| compound | system | method | remark | result |
|---|---|---|---|---|
| bare (-111) surface of monoclinic HfO2 | surface O atom (bonded to 2 Hf, and to Mo of the adsorbate; 0.2 Å above the adsorbate-free surface's top heavy atom) beside reacted MoF6 (split into F5Mo (on Hf and O) and F (on Hf)), coverage 0.76 × 10¹⁴ cm⁻² | r²SCAN ΔSCF on r²SCAN+rVV10 geometries | its lab check passed, but had no case like this; other products may be lower | initial-state part of BE(O 1s) − BE(substrate O 1s) 1.76 eV |
| hydroxylated monoclinic ZrO2(-111) surface (4.5 bridging OH/nm²) | O atom (in HO2; bonded to H and O, and to Zr of the surface; donating an H bond to O) of reacted H2O2 (split into HO2 (on Zr) and H (on O)), coverage 0.75 × 10¹⁴ cm⁻² | r²SCAN ΔSCF on r²SCAN+rVV10 geometries | not checked against measurements; other products may be lower | initial-state part of the O 1s shift (relative to O bonded to H and O in gaseous H2O2) 0.23 eV |